Calculated properties

At the DFT (LDA) level, cubic Al3As4In (No. 215) shows an average volume per atom of 23 Å³ per atom.

According to revTPSS, a 2D sheet of B2CS has an ionization potential (IP) of 4.7 eV.